Computed values

HSE gives monoclinic GaAl2Zr6C3 [C2/m] (remark: without LO-TO splitting) a highest zone-center phonon of 604 cm⁻¹. GGA-PBEsol gives monoclinic ordered Sr0.25Ca0.75Ge [Cm] (+1% uniaxial strain along [100]) a lowest optical phonon at the zone centre (negative if imaginary) of 84.26 cm⁻¹. PET-OMat-S (machine-learned potential) gives kotulskite (palladium monotelluride) [P63/mmc] (+0.5% biaxial strain in the (0001) plane) a lowest optical phonon at the zone centre (negative if imaginary) of 64.46 cm⁻¹. GGA-PBEsol predicts that tetragonal PbSrBr2Cl2 [P-4m2] (remark: doubtful: the cell and its end members may not have kept one structure) has an energy of mixing from SrPbCl4 and SrPbBr4 in the P4/mmm structure of 10.75 meV/atom. RS-DDH gives Ba2CdB2O6 [C2/m] (+3% uniaxial strain along [010]) a theoretical smallest direct gap of 6.216 eV. r2SCAN+D3(BJ) predicts that Sb4Se3 [R-3m] (-2% uniaxial strain along [1-100]) has a volume of 28 Å³ per atom. r2SCAN+D4 predicts that weberite strontium pyroantimonate (-1.6% biaxial strain in the (001) plane) has a mean electronic relative permittivity of 3.653 and a long-wavelength refractive index (mean over directions) of 1.911. GGA-PBEsol gives BaSr3Li3AgAs4 [Cm] a formation energy of -1.0 eV per atom. r2SCAN+D3(BJ)-ATM gives rhombohedral TiP2S6 [R3] a formation energy of -0.8 eV per atom. GGA-PBEsol predicts that cubic RuTiLiAs [F-43m] (remark: without LO-TO splitting) has a highest zone-center phonon of 431 cm⁻¹. r²SCAN predicts that orthorhombic CoRhMo2 [Pmmm] (+2.4% uniaxial strain along [001]) has a longest distance from Co to its first shell of neighbours of 2.742 Å and a mean transverse strain of -0.556 %. r²SCAN predicts that rhombohedral Au6Nb2Ta [R-3m] (at 2 GPa) has a change in volume of -0.970 %. LDA gives MgRh2Ga [Fm-3m] a density of states within about 0.2 eV of the Fermi level of 0.296 states/eV per atom and a mean Fermi velocity of 7.638 10⁵ m/s. HSE gives orthorhombic AgYBaS2Se [Cmcm] a theoretical band gap of 2.3 eV. HSE gives tetragonal BiZn2Pb2SbF2 [P4mm] a volume of 22 Å³ per atom. BLYP predicts that tetragonal GaCu2Pd [P4/mmm] has a formation energy of -0.2 eV per atom. GW (G0W0 from r2SCAN) predicts that In2Hf2O7 [C2/m] has a theoretical band gap of 4.4 eV. r²SCAN gives rhombohedral Ni2PtSi4 [R-3m] a volume of 14 Å³ per atom. r²SCAN gives orthorhombic NH4At [Imm2] (+2% biaxial strain in the (001) plane, other dimensions held) a mean distance to the nearest neighbour of 1.300 Å, a shortest distance from At to its first shell of neighbours of 2.661 Å and a longest distance from At to its first shell of neighbours of 2.978 Å. GGA-PBEsol gives tetragonal Al3NAs2 [I-4m2] (at 4 GPa) (remark: without LO-TO splitting) a highest zone-center phonon of 511 cm⁻¹. r²SCAN gives orthorhombic CuNiRhHf [Pmmm] (-0.8% biaxial strain in the (001) plane) a lowest optical phonon at the zone centre (negative if imaginary) of 130.1 cm⁻¹. PET-MAD-S 1.6+D3(BJ) (machine-learned potential) gives tetragonal Bi2OS2 [P4/nmm] a lowest optical phonon at the zone centre (negative if imaginary) of 22.45 cm⁻¹. HISS+SOC gives rhombohedral NbLaBa2O6 [R-3] (+1.6% biaxial strain in the (0001) plane) a theoretical smallest direct gap of 5.386 eV. rMS-RPBEl predicts that ZrPtPdMg [F-43m] has a formation energy of -0.9 eV per atom. GGA-PBEsol gives Sr3InO [Pm-3m] a volume of 27 Å³ per atom. GGA-PBEsol gives hexagonal PdSrAs [P63/mmc] (remark: without LO-TO splitting) a highest zone-center phonon of 230 cm⁻¹. BEEF-vdW gives orthorhombic AlGa3NAs3 [Amm2] a density of states within about 0.2 eV of the Fermi level of 0.122 states/eV per atom. r²SCAN predicts that tetragonal aluminum monophosphide [P42/mnm] (+3% uniaxial strain along [001], other dimensions held) has an energy relative to the unstrained cell of 9.989 meV/atom and a uniaxial stress, positive in tension of 4.869 GPa. r²SCAN gives BaSr4N2O2 [C2/m] (remark: doubtful) a mean electronic relative permittivity of 5.439 and a long-wavelength refractive index (mean over directions) of 2.332. HSE gives gold (+1.5% biaxial strain in the (111) plane) a theoretical band gap of 0.0 eV. Measurements on unstrained Au (Fm-3m) find a band gap of 0 eV (a metal, no gap). r2SCAN+rVV10 gives ZrSe2 [P63mc] (remark: without LO-TO splitting) a highest zone-center phonon of 263 cm⁻¹. PET-OMat-S (machine-learned potential) gives tetragonal CuRu2NbHf2 [P4mm] a formation energy of -0.4 eV per atom.